Calculations on Y3InSb4O16 (P2) with a calculation of effective masses (r2SCAN on HSE06's structure, without spin-orbit coupling) yield a splitting between the spin-up and spin-down valence band maxima of 0.00 eV.
Calculations on orthorhombic cadmium orthostannate (Pbam) with a calculation of effective masses (r2SCAN on HSE06's structure, without spin-orbit coupling) yield a splitting between the spin-up and spin-down valence band maxima of 0.00 eV and an average effective mass of the heavier carrier (r2SCAN) of 2.98 mₑ.
With r2SCAN+D4, we obtain for triclinic Ga2IBr (P-1) a splitting between the spin-up and spin-down valence band maxima of 0.00 eV.
Calculations on monoclinic HfZrSe6 (Pm) with a calculation of effective masses (r2SCAN on HSE06+D3's structure, without spin-orbit coupling) yield a splitting between the spin-up and spin-down valence band maxima of 0.00 eV.
Calculations on monoclinic sodium metaantimonite (C2/c) with a calculation of effective masses (r2SCAN on HSE06's structure, without spin-orbit coupling) yield a splitting between the spin-up and spin-down valence band maxima of 0.00 eV.
Calculations on Ba3Sn2O7 (I4/mmm) with a calculation of effective masses (r2SCAN on HSE06's structure, without spin-orbit coupling) yield a splitting between the spin-up and spin-down valence band maxima of 0.00 eV.
Calculations on delafossite silver aluminum oxide (R-3m) with a calculation of effective masses (r2SCAN on HSE06's structure, without spin-orbit coupling) yield a splitting between the spin-up and spin-down valence band maxima of 0.00 eV.
With a calculation of effective masses (r2SCAN on HSE06's structure, without spin-orbit coupling), we obtain for Li5Al3Si2P2 (P-4m2) a splitting between the spin-up and spin-down valence band maxima of 0.00 eV and an average effective mass of the heavier carrier (r2SCAN) of 0.39 mₑ.